{"compound": "Li₂Ga₂Se₃Te", "space_group": "No. 5", "method": "PBEsol+D3(BJ)", "mean electron effective mass [m_e]": 0.23}
{"compound": "K₂CdSnI₆", "space_group": "No. 146", "system": "ε_biax = -1% in the (0001) plane", "method": "MGGAC", "mean electron effective mass [m_e]": 0.38}
{"compound": "HfZrSiO₆", "space_group": "No. 107", "method": "MS-B86bl", "mean electron effective mass [m_e]": 0.28}
{"compound": "Pb₂MgZnS₄", "space_group": "No. 6", "system": "cell parameters taken from Pb₂MgZnSe₄", "method": "WC", "remark": "doubtful: a control may not isolate what it is meant to, or may not be quite as described", "mean electron effective mass [m_e]": 0.54}
{"compound": "PbZrO3", "space_group": "R-3", "system": "+1.5% uniaxial strain along [0001], other dimensions held", "method": "r2SCAN meta-GGA", "mean electron effective mass [m_e]": 0.95}
{"compound": "C₁₁H₁₇NO₃", "space_group": "No. 1", "system": "+0.75% axial strain in the [001] direction", "method": "r²SCAN+D3(BJ)", "remark": "doubtful", "mean electron effective mass [m_e]": 4.85}
{"compound": "Hf₄SnS₁₀", "space_group": "No. 12", "method": "r²SCAN+D3(BJ)", "mean electron effective mass [m_e]": 0.57}
{"compound": "Tl₂RbAsF₆", "space_group": "No. 225", "method": "LAK", "mean electron effective mass [m_e]": 0.73}
{"compound": "Mg₂HfZrN₄", "space_group": "No. 10", "system": "ε_biax = -2% in the (001) plane", "method": "MGGAC", "mean electron effective mass [m_e]": 0.37}
{"compound": "C₁₂H₁₀Cl₂ZnN₂O₄", "space_group": "No. 2", "system": "cell parameters taken from C₁₂H₁₀Cl₂HgN₂O₄", "method": "vdW-DF-cx", "mean electron effective mass [m_e]": 5.21}
{"compound": "Bi2Se3", "space_group": "P21/m", "experiment": "Bi2Se3 (R-3m): electron mass 0.16 m_e (density-of-states, from transport, extrapolated to band edge)", "method": "GGA-PBEsol", "mean electron effective mass [m_e]": 0.16}
{"compound": "Ti2SnZrS8", "space_group": "P3m1", "method": "SCAN", "mean electron effective mass [m_e]": 0.92}